DFT results

MnGe2 (space group I4/mmm) by r2SCAN → total magnetic moment per atom 1.0 Bohr magnetons per atom